Calculated properties

| Formula | System | Theory | Remark | Mo-F separation at the saddle point (bond formed in the reaction) [Å] | Interatomic Mo-F distance in the activated complex (bond cleaved by the reaction) [Å] | Lower bound for the TS imaginary mode (magnitude) [cm^-1] |
|---|---|---|---|---|---|---|
| Mo(110) whose terrace holds 8.0 F atoms per nm² | etch step *MoF5 + *F → MoF6(g) (the Mo is an adatom, and takes F from the terrace), lateral cell area of 1.12 nm² | r2SCAN+rVV10 | the saddle may be that of another motion | 2.34 | 3.56 | 52 |